First-principles data

At the vdW-DF2 level, TiBa₃O₅ (No. 140) (+1% biaxial strain parallel to (110), zero out-of-plane strain) shows a theoretical band gap of 2.76 eV.

According to PBEsol, Cd3F2Br2Cl2 (Fmmm) (+1% uniaxial strain along [010]) has a theoretical band gap of 2.10 eV.

At the rSCAN level, AlAuN₂ (No. 160) shows a theoretical band gap of 0.00 eV.

At the PBE level, Ga₂NP (No. 160) (pressurized to 9 GPa) shows a theoretical band gap of 0.00 eV.